When the (201) facet of strontium lanthanum telluride SrLa3Te4 (No. 65) is calculated with r2SCAN+rVV10, the work function Φ is 2.8 eV.

When Sc5Pt2Sb (I4/mcm) is calculated with DFT-r2SCAN, the cell volume per atom is 21 Å³ per atom.

We ran r2SCAN, of the electrons alone, at long wavelengths on SrZnF4 (Cmc21) and found that its optical anisotropy Δn is 0.027 and its refractive index n is 1.516. Experimentally, SrZnF4 (I41/a) has a refractive index of 1.455 (at 589 nm).

We ran DFT-HSE06 on the calcium vanadium oxide Ca10V6O25 (No. 174) and found that its lattice thermal conductivity along the most conductive direction at room temperature from the Boltzmann transport equation with HSE06 is 1.32 W/mK.

When Al1 B2 Bi1 O6 (No. 148) (temperature: 300) is calculated with DFT-r2SCAN, the κ_L along c at room temperature (r2SCAN-BTE) is 6.50 W/mK.

We ran AMSET without the carriers' screening of phonons (r2SCAN's bands fitted to HSE06's, with spin-orbit coupling) on MgZnSeS (P3m1) and found that its AMSET electron drift mobility at T = 900 K is 47 cm²/(V s), its AMSET power factor at 900 K and optimal electron doping is 4.1 μW/(cm K²), its S (AMSET, n_e = 10¹⁹ cm⁻³, T = 900 K) is -230 μV/K, its maximum n-type thermoelectric figure of merit at 900 K for an assumed κ_L is 0.29, its electron mobility μ_e at 900 K along the second-highest-mobility axis (AMSET) is 51 cm²/(V s) and its electron POP scattering rate at 900 K (undoped crystal) is 171.8 per ps.

We ran an independent-particle absorption spectrum (r2SCAN, shifted to HSE06's gap) on ordered Cd0.5Zn0.5Sb (No. 19) and found that its IPA birefringence Δn(0) in the static limit is 0.259, its polarization anisotropy of the absorption onset is 0.30 eV, its long-wavelength refractive index (IPA) is 4.49, its ε_∞ (IPA) is 20.13 and its calculated energy of the absorption threshold above the fundamental gap is 0.29 eV.

When the sodium silver antimonide Na2AgSb (No. 63) is calculated with derived from AMSET without the carriers' screening of phonons (r2SCAN's bands fitted to HSE06's, with spin-orbit coupling), and from the phonons' Boltzmann equation (r2SCAN), the figure of merit zT at 600 K and optimal electron doping, with κ_l scaled from its 300 K value is 0.91.

We ran r2SCAN+U on the strontium chromium oxide Sr5Cr5O14 (No. 8) and found that its bulk modulus B is 119 GPa.

When BaBS3 (P1) is calculated with DFT-r2SCAN, the lattice thermal conductivity along the a axis at room temperature from the Boltzmann transport equation with r2SCAN is 0.56 W/mK, the lattice thermal cond. κ_latt ∥ b (T = 300 K, r2SCAN, Boltzmann eq.) is 0.60 W/mK, the κ_L along c at room temperature (r2SCAN-BTE) is 0.55 W/mK, the Λ at κ_cum/κ_L = 0.5 (r2SCAN phonon BTE, 300 K) is 12.6 nm, the direction-averaged phonon thermal conductivity of the isotopically pure crystal at room temperature from the Boltzmann transport equation with r2SCAN is 0.59 W/mK and the 4-phonon to total scattering rate ratio for heat-carrying modes (phonon BTE, r2SCAN, 300 K) is 20.0 %.

When the tungsten nickel nitride W3Ni2N (No. 213) is calculated with DFT-r2SCAN, the bulk modulus B is 327 GPa.

We ran DFT-r2SCAN on C15 HfW2(210) and found that its surface energy per unit area is 3.4 J m-2.

We ran Boltzmann equation in the hybrid HSE06 on B1 Li1 O2 (No. 122) (temperature: 300) and found that its average lattice thermal conductivity at room temperature from the Boltzmann transport equation (HSE06) is 36.65 W/mK, its lattice thermal conductivity along the least conductive direction at room temperature (BTE, HSE06) is 35.84 W/mK, its κ_L anisotropy (max/min) at room temperature from the HSE06 phonon BTE is 1.07, its avg. phonon linewidth/frequency (300 K, BTE, HSE06) is 0.80 % and its proportion of lattice thermal conductivity due to interband phonon tunnelling at room temperature (Boltzmann transport, HSE06) is 1.00 %.

When ilmenite-type MnGeO3 is calculated with HSE06, on the structure from r2SCAN+U, the ion-clamped dielectric constant is 3.87.

We ran DFT-r2SCAN on Ag2 Cd1 S2 Se2 Sn1 (No. 5) and found that its bulk modulus B is 53 GPa.

We ran G0W0 with spin-orbit coupling on Al1 As1 Se1 Zn1 (No. 31) and found that its calculated band gap is 2.8 eV.

We ran DFT-r2SCAN on the barium ruthenium oxide BaRuO4 (No. 88) and found that its ρ is 5.01 g/cm³, its ΔE vs. competing phases is 8 meV atom⁻¹ and its cohesive energy is 5.09 eV per atom.

When CaNi4In6 intermetallic (No. 187) (spin-orbit: if heavy) is calculated with linear response in r2SCAN, the electron-phonon mass enhancement parameter λ is 0.21.

We ran r2SCAN+U on Cu2 Ni1 O6 Te1 (No. 73) (temperature: 300) and found that its four-phonon contribution to the total scattering rate of heat-carrying phonons at room temperature (BTE, r2SCAN+U) is 22.6 % and its thermal-conductivity-weighted median phonon mean free path Λ_50 at room temperature (Boltzmann transport, r2SCAN with Hubbard U) is 6.6 nm.

We ran DFT-HSE06 on Ag2HgGeSeS3 (Pmn21) and found that its calculated E_g (direct) is 1.07 eV.

When the zirconium tantalum carbide ZrTa2C2 (No. 166) is calculated with a learned potential, harmonic, on a structure that the potential relaxed and DFT didn't, the lowest Γ-point optical phonon frequency from a machine-learned potential (negative if imaginary) is 101 1/cm, the highest Γ-point phonon frequency without LO-TO splitting (machine-learning potential) is 626 1/cm, the lowest cell-doubling zone-boundary phonon frequency (MLIP, imaginary modes shown as negative) is 62 1/cm, the wavenumber of the largest imaginary mode from a machine-learned force field (written as negative, 0 if absent) is 0 1/cm, the maximum phonon frequency (machine-learning potential) is 677 1/cm and the ⟨ω_ph⟩ (ML potential) is 354 1/cm.

We ran DFT-r2SCAN on NiAs-type TiSb(20-23) (No. 194) and found that its work function Φ is 4.2 eV.

When cubic Mg2Ge is calculated with HSE06 with spin-orbit coupling where it matters, at 300 K, the density of states effective mass for electrons m_de with the HSE06 hybrid functional is 0.56 m0.

When the (20-1) surface of Bi3In5S12 (P-1) is calculated with DFT-r2SCAN, the surface energy per unit area is 0.4 J m-2.